HSE06 hybrid DFT gives the vacancy-O pair (v(Si)–O(C)) in 4H-carborundum in P6₃mc (4H polytype, charge 0, spin 1, on the hexagonal site of C and the quasi-cubic site of Si, about Cs symmetry, nucleus: Si with 4 C at 1.82 to 1.92 Å, 3.67 Å from the atom with the most spin) an integrated spin magnetization in the atom's Voronoi volume of 0.001 electrons, a site-projected net spin of s character (PAW sphere) of -0.002 electrons, a p contribution to the site's PAW-sphere spin magnetisation of -0.005 electrons and a N_d↑ − N_d↓ in the atom's PAW sphere of 0.005 electrons.

r²SCAN on HSE06 geometries gives substitutional Pt (Pt(Si)) in elemental silicon (Si) (charge -1, spin 1/2, about C1 symmetry, nucleus: Si with 4 Si at 2.35 to 2.36 Å, 3.73 Å from the atom with the most spin) (remark: not the lowest state that a search found; the ground state is unsure) an integrated spin magnetization in the atom's Voronoi volume of 0.034 electrons.

r²SCAN on HSE06 geometries gives the P-O pair (P(Si)–O(N)) in beta-trisilicon tetranitride (charge +1, spin 1/2, on the N site with 3 Si at a mean 1.73 Å, about Cs symmetry, nucleus: Si with 4 N at 1.71 to 1.79 Å, 2.76 Å from the atom with the most spin, mean of 2 alike) (remark: this charge is never the stable one) an integrated spin magnetization in the atom's Voronoi volume of 0.002 electrons.

r²SCAN on HSE06 geometries predicts that the F-Al pair (F(O)–Al(Si)) in low quartz (silicon dioxide) (charge +1, spin 1/2, about C1 symmetry, nucleus: O with 1 Si at 1.65 Å and 1 Al at 1.72 Å, with the most spin) (remark: HSE06, which gave the structure, may spread the hole too far) has an integrated spin magnetization in the atom's Voronoi volume of 0.353 electrons.

r²SCAN on HSE06 geometries predicts that a vacancy of In in bixbyite In2O3 in Ia-3 (charge +2, spin 3/2, on the In site with 6 O at a mean 2.19 Å, about C2 symmetry, nucleus: O with 1 O at 1.31 Å and 1 In at 2.47 Å, 3.51 Å from the atom with the most spin, mean of 2 alike) (remark: a lower, rearranged state exists; the state is in doubt; the ground state is unsure) has an integrated spin magnetization in the atom's Voronoi volume of 0.468 electrons.

DD-PBE0 on HSE06 geometries predicts that the F-C pair (F(O)–C(O)) in baddeleyite-type hafnium dioxide (charge 0, spin 1/2, on the O site with 4 Hf at a mean 2.20 Å and the O site with 3 Hf at a mean 2.08 Å, about C1 symmetry, nucleus: Hf with 6 O at 2.06 to 2.25 Å and 1 C at 2.24 Å, 2.24 Å from the atom with the most spin) (remark: this charge is never the stable one) has an integrated spin magnetization in the atom's Voronoi volume of 0.033 electrons.